Compound	Symmetry	Case	Method	Result
MoTiN2	P-6m2	Sn replacing Ti, 1 in 9	DFT-PBEsol	unit-cell parameter a 2.875 Å; unit-cell edge length c 5.468 Å; mean dopant–neighbour distance over the 6 closest atoms 2.301 Å; ΔV_atom/V_atom 2.676 %
ScInN2	I41/amd	(001) surface, 9.1 Å film	DFT (LDA)	IP 4.12 eV